| Formula | Symmetry | Case | Method | Remark | Result |
|---|---|---|---|---|---|
| orthorhombic Ni-Cu-Al compound NiCuAl | Imm2, No. 44 | - | AM05 | - | density of states within about 0.2 eV of the Fermi level 0.479 states/eV per atom; mean Fermi velocity 6.130 10⁵ m/s |
| tetragonal RbFe₂As₂ (rubidium iron arsenide) | I4/mmm, No. 139 | - | DFT-PBEsol | - | density of states within about 0.2 eV of the Fermi level 0.823 states/eV per atom; spin polarisation near the Fermi level -65.55 %; largest spin moment on one atom 0.845 μB |
| AlBMo MAB phase | - | (001) face, 9.3 Å film | DFT-PBEsol | - | density of states within about 0.2 eV of the Fermi level 0.439 states/eV per atom |
| θ-TaN | P-6m2 | (11-20) surface, 7.3 Å film | DFT-PBEsol | - | density of states within about 0.2 eV of the Fermi level 0.533 states/eV per atom |
| tetragonal V-Mn-Fe compound V₂MnFe | P4/mmm, No. 123 | (110) face, 8.0 Å film | DFT-PBEsol | doubtful | density of states within about 0.2 eV of the Fermi level 0.857 states/eV per atom |
| orthorhombic ordered PtGe₀.₅Si₀.₅ | Pmma, No. 51 | - | optB88-vdW | - | density of states within about 0.2 eV of the Fermi level 0.164 states/eV per atom |
| rhombohedral ZrVWC₂ (zirconium vanadium tungsten carbide) | R3m, No. 160 | (112̄0) face, 6.2 Å film | DFT-r2SCAN | - | density of states within about 0.2 eV of the Fermi level 0.698 states/eV per atom |
| CdO | Fm-3m | (001) surface, 21.2 Å film | DFT-PBE | - | density of states within about 0.2 eV of the Fermi level 0.043 states/eV per atom |
| rock-salt BiY | - | (001) face, 15.6 Å film | DFT-PBEsol | - | density of states within about 0.2 eV of the Fermi level 0.138 states/eV per atom |
| monoclinic ZrSnS₄ (zirconium tin sulfide) | C2/m, No. 12 | - | DFT (LDA) | - | density of states within about 0.2 eV of the Fermi level 0.124 states/eV per atom |
| orthorhombic Pd-Au-Sn compound PdAuSn₈ | C222, No. 21 | - | DFT-PBE | doubtful | density of states within about 0.2 eV of the Fermi level 0.408 states/eV per atom |
| TiVO4 | Cmmm | (100) surface, 9.6 Å film | DFT (LDA) | - | density of states within about 0.2 eV of the Fermi level 0.397 states/eV per atom; spin polarisation near the Fermi level 65.48 % |
| rhombohedral CNTi₂ | R3̄m, No. 166 | (112̄0) face, 9.0 Å film | DFT-r2SCAN | - | density of states within about 0.2 eV of the Fermi level 0.433 states/eV per atom |
| γ-Bi₂Pt | - | (101̄0) face, 5.8 Å film | r2SCAN+SOC | - | density of states within about 0.2 eV of the Fermi level 0.597 states/eV per atom |
| hexagonal TaNb₂N₃ (tantalum niobium nitride) | P6̄m2, No. 187 | (112̄0) face, 7.3 Å film | DFT-PBEsol | - | density of states within about 0.2 eV of the Fermi level 0.553 states/eV per atom |
| Gd-Pt compound GdPt₃ | - | (111) surface slab, about 9 Å thick, with Sc for the outermost Gd | DFT-r2SCAN | - | density of states within about 0.2 eV of the Fermi level 0.862 states/eV per atom; spin polarisation near the Fermi level 3.63 %; largest spin moment on one atom 6.984 μB |
| rock-salt LaSb | - | (001) face, 16.1 Å film | DFT-PBE | - | density of states within about 0.2 eV of the Fermi level 0.118 states/eV per atom |
| Y-Au-Sn compound YAuSn | - | (101̄0) surface slab, about 8 Å thick | DFT-PBE | - | density of states within about 0.2 eV of the Fermi level 0.524 states/eV per atom |
| Zr3Ti2VC6 | C2/m | (010) surface, 9.6 Å film | DFT-r2SCAN | - | density of states within about 0.2 eV of the Fermi level 0.302 states/eV per atom |
| trigonal WAlN₂ (tungsten aluminum nitride) | P3m1, No. 156 | - | DFT-PBEsol | - | density of states within about 0.2 eV of the Fermi level 0.666 states/eV per atom; mean Fermi velocity 2.460 10⁵ m/s; shear modulus (Hill average) 102.6 GPa; Young's modulus (Hill average) 271.5 GPa; elastic constant C11 388.2 GPa; elastic constant C12 161.0 GPa |
| Hf2GeSi3 | C2 | (100) surface, 8.8 Å film | DFT-PBEsol | - | density of states within about 0.2 eV of the Fermi level 0.435 states/eV per atom |
| orthorhombic WVO₄ (tungsten vanadium oxide) | Cmmm, No. 65 | (100) face, 9.9 Å film | DFT-PBEsol | not the ground state | density of states within about 0.2 eV of the Fermi level 0.439 states/eV per atom; spin polarisation near the Fermi level 20.48 %; largest spin moment on one atom 0.976 μB |
| monoclinic Co-Ir compound CoIr₂ | C2/c, No. 15 | (001) face, 4.3 Å film | DFT-PBEsol | - | density of states within about 0.2 eV of the Fermi level 1.639 states/eV per atom; spin polarisation near the Fermi level -19.15 % |
| 1H-CaAlSi | P-6m2 | (11-20) surface, 10.5 Å film | DFT-r2SCAN | - | density of states within about 0.2 eV of the Fermi level 0.418 states/eV per atom |